Simulation summary

hexagonal Bi2GaInO6 (P-6m2) was studied in DFT-PBEsol, where its average electron effective mass equals 0.38 m_e.
Sr2HfSiO6 (Fm-3m) was studied in WC, where its average electron effective mass equals 0.69 m_e.